HSE06 hybrid DFT predicts that Ta2P2TeSe (space group C2) has a D(E) averaged from about 0.4 eV below to about 0.4 eV above E_F of 0.298 states/eV per atom and a mixing energy relative to TaPSe and TaPTe in the Immm structure of 33.20 meV per atom.